First-principles data

We ran HSE06+rVV10 on r2SCAN+rVV10 geometries on one Li atom on free-standing monolayer h-BN with a divacancy (remark: the same calculation in r2SCAN+rVV10 missed its lab check) and found that its E_sheet + E_free atom − E_sheet+atom at the most stable site is 4.70 eV, its relative energy of the permeation transition state (reference: isolated atom) is -4.21 eV, its ΔE at the most stable site, relative to an adatom on the defect-free sheet is -4.56 eV and its transition-state energy for passing through the sheet, relative to an adatom on the pristine sheet is -4.07 eV. We ran RPBE on r2SCAN+rVV10 geometries on one ruthenium atom on a suspended hexagonal BN single layer with a four-atom nanopore centred on a missing N site, its three neighbours also missing (remark: the same calculation in r2SCAN+rVV10 missed its lab check) and found that its E_sheet + E_free atom − E_sheet+atom at the most stable site is 6.62 eV and its ΔE at the most stable site, relative to an adatom on the defect-free sheet is -6.27 eV. When the B_i–S_Cu defect pair in Cu in Fm-3m (pair at 3.45 Å in a cell of 108 lattice sites, no bridging host atoms, 6 Cu in the first shell of B) is calculated with r2SCAN (remark: not checked against measurements; the lone B has another site of nearly the same energy), the binding energy of the complex (positive if association is favoured) is 0.016 eV. We ran r2SCAN+rVV10 on one Pt atom on a free-standing pristine MoSe2 monolayer with the trigonal prismatic 1H structure (remark: this method missed its lab check) and found that its E_sheet + E_free atom − E_sheet+atom at the most stable site is 2.99 eV and its lowest-energy-site energy with respect to bulk platinum is 3.12 eV. We ran r2SCAN+rVV10 on a single Bi adatom on freestanding graphene with a four-atom hole (one C and its three neighbours) passivated by one H per rim atom (6 rim atoms) (remark: this method missed its lab check; may not be converged) and found that its E_sheet + E_free atom − E_sheet+atom at the most stable site is 0.31 eV, its relative energy of the permeation transition state (reference: isolated atom) is 1.11 eV, its lowest-energy-site energy with respect to bulk bismuth is 2.24 eV, its transition-state energy of through-layer migration, bulk bismuth as reference is 3.65 eV, its ΔE at the most stable site, relative to an adatom on the defect-free sheet is -0.13 eV and its transition-state energy for passing through the sheet, relative to an adatom on the pristine sheet is 1.29 eV. When a pair of carbon interstitials in Ir in Fm-3m (108-site supercell, C–C distance 2.85 Å, 2 shared host neighbors, each C coordinated by 6 Ir) is calculated with r2SCAN (remark: not checked against measurements), the binding energy of the complex (positive if association is favoured) is -0.203 eV. We ran PBEsol on rescaled r2SCAN geometries on a pair of fluorine atoms substituting for aluminum in off-center positions in Al in Fm-3m (108 atoms in the defect-free supercell) (remark: the same calculation in r2SCAN missed its lab check on indium's pairs in Cu and Ag; takes r2SCAN's k-mesh correction, which is too large for this functional; may include binding to the vacancy beside F; the two sharing one site, which wasn't tried, may be lower; the interaction reaches far, so further shells and periodic images may matter) and found that its binding energy of the lowest-energy configuration found (positive = attractive) is 0.946 eV. We ran HSE06+rVV10 on r2SCAN+rVV10 geometries on single Ni atom on suspended graphene with a one-ring pore (six C atoms removed) and O substituted at its 6 rim sites (remark: the same calculation in r2SCAN+rVV10 missed its lab check) and found that its E_sheet + E_free atom − E_sheet+atom at the most stable site is 0.79 eV and its ΔE at the most stable site, relative to an adatom on the defect-free sheet is -0.22 eV. We ran HSE06+rVV10 on r2SCAN+rVV10 geometries on single-atom Hf on a free-standing graphene monolayer with a 4-atom vacancy (central C + 3 first neighbours) (remark: the same calculation in r2SCAN+rVV10 missed its lab check) and found that its E_sheet + E_free atom − E_sheet+atom at the most stable site is 7.38 eV, its relative energy of the permeation transition state (reference: isolated atom) is -7.12 eV, its ΔE at the most stable site, relative to an adatom on the defect-free sheet is -5.75 eV and its transition-state energy for passing through the sheet, relative to an adatom on the pristine sheet is -5.49 eV. We ran r2SCAN+rVV10 on one V atom on free-standing monolayer 1H-MoS2 with two neighbouring empty S columns (remark: this method missed its lab check) and found that its E_sheet + E_free atom − E_sheet+atom at the most stable site is 4.68 eV, its relative energy of the permeation transition state (reference: isolated atom) is -3.01 eV, its lowest-energy-site energy with respect to bulk vanadium is 0.24 eV, its transition-state energy of through-layer migration, bulk vanadium as reference is 1.90 eV, its ΔE at the most stable site, relative to an adatom on the defect-free sheet is -2.24 eV and its transition-state energy for passing through the sheet, relative to an adatom on the pristine sheet is -0.57 eV. When individual Au atom on a free-standing 1H-MoS2 membrane with a hole of one Mo atom and the six S atoms bonded to it is calculated with r2SCAN+rVV10 (remark: this method missed its lab check; the empty opening is metastable), the E_sheet + E_free atom − E_sheet+atom at the most stable site is 5.97 eV, the lowest-energy-site energy with respect to bulk gold is -2.16 eV and the ΔE at the most stable site, relative to an adatom on the defect-free sheet is -4.93 eV. We ran rev-vdW-DF2 on r2SCAN+rVV10 geometries on one Ag atom on suspended single-layer 1H-WS2 with a pair of neighbouring V_S in the upper face (remark: the same calculation in r2SCAN+rVV10 missed its lab check) and found that its E_sheet + E_free atom − E_sheet+atom at the most stable site is 2.12 eV, its relative energy of the permeation transition state (reference: isolated atom) is 3.83 eV, its ΔE at the most stable site, relative to an adatom on the defect-free sheet is -1.54 eV and its transition-state energy for passing through the sheet, relative to an adatom on the pristine sheet is 4.41 eV.